DFT results

B3LYP-D4/C-PCM run on the second intermediate in the aqueous cleavage of the Si-O bond of Si(OH)3-OTi(OH)3 (a cluster model of a silicate of Ti) by HF, 3 further explicit waters, etchant at 1 mol/L, associative path; at this point: adduct finished: distance between the central Si and the leaving O = 1.885 Å, Si–F bond distance (new bond) = 1.706 Å, ∠(new ligand–central atom–leaving group) = 177 degrees
B3LYP-D4/C-PCM run on intermediate in the aqueous cleavage of the Si-O bond of Si(CH2SiH3)(OH)2-OSiH3 (a cluster model of a low-k film or a silane's monolayer) by OH⁻, 3 further explicit waters, etchant at 1 mol/L, associative path; at this point: adduct finished: distance between the central Si and the leaving O = 1.786 Å
B3LYP-D4/C-PCM run on the first intermediate in the aqueous cleavage of the Si-O bond of Si(OSiH3)2(OH)-OSiH3 (a cluster model of SiO2) by H2F3⁻, 3 further explicit waters, etchant at 1 mol/L, associative path; at this point: adduct finished: distance between the central Si and the leaving O = 1.783 Å, Si–F bond distance (new bond) = 1.743 Å, ∠(new ligand–central atom–leaving group) = 180 degrees
B3LYP-D4/C-PCM run on first transition state for Si–O bond cleavage in SiF3-OSi(OH)3 (SiO2 cluster model) by HCl in water, 3 further explicit waters, etchant at 1 mol/L, its parts already together, associative path; at this point: Si-Cl forms and Si-O forms finished: distance between the central Si and the leaving O = 1.641 Å, imaginary frequency magnitude = 68 cm-1
B3LYP-D4/C-PCM run on the first transition state in the aqueous cleavage of the Si-O bond of Si(OSiH3)(OH)2-OSiH3 (a cluster model of SiO2) by water (helped by F⁻), 3 further explicit waters, etchant at 1 mol/L, associative path; at this point: Si-O forms finished: distance between the central Si and the leaving O = 1.645 Å, imaginary frequency magnitude = 108 cm-1, incipient Si–O bond length = 2.255 Å, angle between the forming bond and the leaving-group bond = 79 degrees
B3LYP-D4/C-PCM run on the second transition state in the aqueous cleavage of the Si-O bond of Si(OH)3-OTi(OH)3 (a cluster model of a silicate of Ti) by F⁻, 3 further explicit waters, etchant at 1 mol/L, associative path; at this point: Si-O breaks finished: distance between the central Si and the leaving O = 2.266 Å, imaginary frequency magnitude = 188 cm-1
B3LYP-D4/C-PCM run on the second transition state in the aqueous cleavage of the Si-O bond of Si(OSiH3)F2-OSiH3 (a cluster model of SiO2) by water (helped by ethylenediamine), 3 further explicit waters, etchant at 1 mol/L, associative path; at this point: 2 H transfers finished: distance between the central Si and the leaving O = 1.657 Å, imaginary frequency magnitude = 975 cm-1
B3LYP-D4/C-PCM run on first transition state in the aqueous cleavage of the Si-O bond of Si(C3H7)(OH)2-OSiH3 (a cluster model of a low-k film or a silane's monolayer) by F⁻, 3 further explicit waters, etchant at 1 mol/L, associative path; at this point: Si-F forms finished: distance between the central Si and the leaving O = 1.676 Å, imaginary frequency magnitude = 151 cm-1, incipient Si–F bond length = 2.265 Å, angle between the forming bond and the leaving-group bond = 171 degrees
B3LYP-D4/C-PCM run on first transition state in the aqueous cleavage of the Si-O bond of Si(OSiH3)3-OH (a cluster model of SiO2) by F⁻ with NH4⁺, 3 further explicit waters, etchant at 1 mol/L, its parts already together, associative path; at this point: Si-F forms finished: distance between the central Si and the leaving O = 1.648 Å, imaginary frequency magnitude = 142 cm-1, incipient Si–F bond length = 2.226 Å, angle between the forming bond and the leaving-group bond = 83 degrees
B3LYP-D4/C-PCM run on third intermediate in the aqueous cleavage of the Si-O bond of Si(OSiH3)F2-OSiH3 (a cluster model of SiO2) by HF2⁻, 3 further explicit waters, etchant at 1 mol/L, associative path; at this point: adduct finished: distance between the central Si and the leaving O = 1.925 Å
B3LYP-D4/C-PCM run on third transition state in the aqueous cleavage of the Si-O bond of Si(OH)2F-OSiH3 (a cluster model of SiO2) by water (helped by H2PO4⁻), 3 further explicit waters, etchant at 1 mol/L, associative path; at this point: Si-O breaks and H transfer finished: distance between the central Si and the leaving O = 2.276 Å, imaginary frequency magnitude = 145 cm-1
B3LYP-D4/C-PCM run on aqueous Si(CH3)-O at a corner of the cage Si4O6, whose other corners bear H, starting structure, before any attack on the bond at the dash finished: distance between the central Si and the leaving O = 1.669 Å